Simulation summary

[ωB97X-D3(BJ)] gas-phase reaction MoCl5 + SiH(OSiH3)3 → MoHCl4 + SiCl(OSiH3)3, second reactant: a molecular model of a hydride; surface modeled: silica: newly formed Mo–H bond distance in product 1 = 1.64 Å, MBO(Mo–H) for the new bond in the first product = 0.92, Hirshfeld charge of Mo in the first product = 0.61 e, r(Si–Cl) for the bond formed in the second product = 2.06 Å, Mayer bond order of the second product's new silicon–chlorine bond = 1.12, Hirshfeld partial charge on Si at the reaction center of the second product = 0.57 e
[ωB97M-V//r2SCAN+rVV10] AlN(0001) with every outermost Al singly capped (NH₂:NH₃ = 3:1), etch step *Al + *NH2 + HCl(g) + H2O(g) → *Al-Cl + H2O(g) + NH3(g) (HCl turning NH2 into NH3, with H2O as the proton's relay), cell area 1.00 nm² (remark: not checked against measurements; the polar slab has an unscreened field): initial-state coadsorption energy E_coads for both molecules (negative values indicate binding) = -0.76 eV, overall reaction energy, separated reactants to separated products = -1.13 eV, reaction energy before product desorption, relative to the separated reactants = -1.77 eV, E_des of both gaseous products = 0.63 eV